First-principles data

| Compound | Symmetry | System | Functional | Remark | Result |
|---|---|---|---|---|---|
| niobium trialuminide | I4/mmm | In impurity, rich limits from the elemental reference phases or the onset of spontaneous vacancy formation, neglecting secondary compound phases | PBEsol on r2SCAN geometries | the same calculation in r2SCAN missed its lab check | equilibrium activation energy for diffusion by the Al vacancy mechanism, relative to its most stable site (Nb-rich limit) 2.44 eV; activation energy for Al-vacancy-mediated diffusion at equilibrium under Al-rich conditions, referenced to the most stable site 3.01 eV |
| RhAl | Pm-3m | dissolved Zr, rich limits set by the pure elements or spontaneous vacancies, ignoring other compounds | PBEsol on r2SCAN geometries | the same calculation in r2SCAN missed its lab check | equilibrium activation energy for diffusion by the Al vacancy mechanism, relative to its most stable site (Rh-rich limit) 2.29 eV; activation energy for Al-vacancy-mediated diffusion at equilibrium under Al-rich conditions, referenced to the most stable site 4.23 eV |